Compound & Symmetry & Case & Functional & Remark & Average outward movement of the atoms coordinating the defect site [Å] & Maximum host-atom displacement Δr_max [Å] \\
\hline
Ge3Sb2Se3Te3 & Cm, monoclinic & neutral vacant Te site (next to 2 Ge and 3 Sb), 33-atom simulation cell & r2SCAN & - & -0.308 & 1.347 \\
InGa2Al3N6 & P3m1, trigonal & neutral vacant Ga site (site 1 of 2), 36-atom simulation cell & PBEsol & - & 0.205 & 0.300 \\
Hf3CN2 & P-3m1, trigonal & neutral vacant Hf site (next to 3 C and 3 N), +0.8% biaxial strain in the (0001) plane (cubic {111}), 24-atom supercell & PBE & - & 0.100 & 0.127 \\
CuSe2 & Pa-3 & neutral Se-on-Cu antisite, 24-atom cell & PBEsol & - & 0.142 & 0.143 \\
Ni2AsSb & P-6m2, hexagonal & neutral vacant Sb site, 32-atom simulation cell & PBEsol & - & 0.003 & 0.087 \\
TiTaSi4 & Amm2, orthorhombic & neutral vacant Si site (site 2 of 4), 30-atom simulation cell & PBEsol & - & -0.060 & 0.272 \\
Mg2HgZnO4 & Amm2, orthorhombic & neutral vacant Zn site, 32-atom simulation cell & r2SCAN & - & 0.617 & 1.278 \\
Sn2SiGeO8 & Immm, orthorhombic & neutral Ge on the Sn site, 24-atom simulation cell & r2SCAN & - & -0.091 & 0.117 \\
WMoSeTe3 & P3m1, trigonal & neutral Mo on the Te site (site 1 of 3), 24-atom simulation cell & rev-vdW-DF2 & - & -0.248 & 0.270 \\
Ba2CoO4 & Pnma, orthorhombic & neutral vacant O site (5-fold site), 28-atom simulation cell & r2SCAN & not the ground state & 0.223 & 0.513 \\
CuPt-ordered In2PAs & R3m & neutral As-on-P antisite, 28-atom cell & r2SCAN & - & 0.061 & 0.062 \\
Ti9WGe6 & Amm2, orthorhombic & neutral vacant Ti site (site 1 of 4), 32-atom simulation cell & PBE & - & -0.064 & 0.177 \\